Computed values

Within DFT (r2SCAN), a neutral vacancy on the Ta sublattice (V_Ta) in BaTa4O6 in P4/mmm (2h site at (0.5, 0.5, 0.26), Ta-rich conditions) is found to have an E_f of 1.77 eV.
The (10-11) surface plane of SrIr2P2 in P3221 (SrIr termination above P, from the bulk band edges) was studied in hybrid DFT (HSE06), where its electron affinity (EA) equals 2.79 eV.
Within hybrid DFT (HSE06), the (101) surface plane of BaPt2S3 in P41212 (half a plane of Pt termination above Ba, from the bulk band edges) is found to have an ionization potential of 4.32 eV.
Within DD-RSH-CAM, Hg on the S site (Hg_S) in MgHg3S4 in P-43m is found to have a (2+/+) charge transition level above the VBM of 1.68 eV, a (2+/+) charge transition level below the CBM of 0.02 eV, a (+/0) charge transition level above the VBM of 1.71 eV and a (+/0) charge transition level below the CBM of 0.00 eV.